First-principles data

According to r2SCAN+SOC, LuAuSi(11-20) in No. 187 (4.3 Å thick) has a work function Φ of 4.3 eV.
At the PET-OMat-S (machine-learned potential) level, rhenium substituting for magnesium (ReMg) in NaCl-type magnesium selenide (site fraction 1/16) shows a ΔE_sub of 5.2 eV.
At the DFT (PBEsol) level, Hf₂GaC in No. 166 (remark: without LO-TO splitting) shows a highest phonon wavenumber at q = 0 (without LO–TO splitting) of 606 cm⁻¹.
According to DFT-LDA, the (111) surface of CuSn2 in Fm-3m (14.8 Å film) has a calculated VBM–CBM gap of 0.0 eV.